DFT results

| Crystal | Space group | System | Theory | Remark | Result |
|---|---|---|---|---|---|
| Ta4CN3 | P2/m | - | r2SCAN+SOC | - | formation energy -1.10 eV per atom |
| Ir3PtAl4 | Pmmm | - | HSE12s | - | density of states within about 0.2 eV of the Fermi level 0.174 states/eV per atom |
| ZnPbF6 | R-3 | +1% uniaxial strain along [1-100] | DFT-HSE06 | - | theoretical band gap 4.16 eV |
| Ti6ZnTe2 | P-62m | - | DFT-PBEsol | - | formation energy -0.42 eV per atom |
| Cu2InGaSeS3 | Cm | - | DFT-HSE06 | - | hole mass (harmonic mean over directions) 0.390 m_e; energy of mixing from Cu2InGaS4 and Cu2InGaSe4 in the I-42m structure 4.150 meV/atom |
| LuYPd4Al2 | P-6m2 | - | MGGAC | - | theoretical band gap 0.00 eV |
| NaZnTeH | R-3m | - | optB86b-vdW | - | formation energy -0.44 eV per atom |
| Hf2CN | Pmmn | - | HISS | - | density of states within about 0.2 eV of the Fermi level 0.141 states/eV per atom |
| InAl3As2SbP | Pm | - | DFT (LDA) | - | formation energy -0.34 eV per atom |
| VMg3Se4 | P-43m | - | DFT-PBEsol | - | volume 27.8 Å³ per atom |
| Ca2ZnTe2S | Immm | - | SevenNet-0 (machine-learned potential) | - | bulk modulus 44 GPa |
| Cs2AgGaCl6 | Fm-3m | - | PET-OMAD-S (machine-learned potential) | - | formation energy -1.41 eV per atom |
| Rb2Mg2AsSb | P4mm | - | N12 | doubtful | static dielectric constant 13.0 |
| Cr3Si | Fm-3m | - | PBEsol+DMFT | - | largest lasting moment of a d shell in the paramagnet 0.633 μB; largest instantaneous moment of a d shell 2.116 μB; mass enhancement of the quasiparticles 1.641 |
| Nb2Rh | I4/mcm | - | DFT (LDA) | - | density of states within about 0.2 eV of the Fermi level 0.841 states/eV per atom |
| HfZrAg | P4/nmm | - | MACE-MPA-0 (machine-learned potential) | - | bulk modulus 102 GPa |